scandium oxide chloride (ScOCl) (Pmmn, no. 59), nanosheet, 3-layer; r2SCAN+rVV10; effective mass of electrons 1.24 m_e